Ga6GeTe10 [C2] | r2SCAN+rVV10 | mean Bader basin volume (Ga) 17.1 Å³ | mean Bader basin volume (Ge) 22.6 Å³ | mean Bader basin volume (Te) 40.2 Å³
Gd3CoAl3Ge2 [#189] | r2SCAN meta-GGA | shear modulus 69.8 GPa | Young's modulus 167 GPa | Poisson ratio 0.19 | density 7.12 g/cm³ | hydrostatic bulk modulus 90.4 GPa | universal anisotropy index 0.39
La2GeTe [#166] | r2SCAN+rVV10 | plasma frequency 0.93 eV | rms Fermi velocity 3.69 ×10⁵ m/s | resistivity times mean free path 229 ×10⁻¹⁶ Ω m² | lowest plasma frequency 0.80 eV | highest plasma frequency 0.99 eV | resistivity times mean free path along best axis 207 ×10⁻¹⁶ Ω m²
C17H16OS [#2] | r2SCAN+rVV10 | mean Bader basin volume (C) 10.2 Å³ | mean Bader basin volume (H) 6.5 Å³ | mean Bader basin volume (O) 17.9 Å³ | mean Bader basin volume (S) 26.0 Å³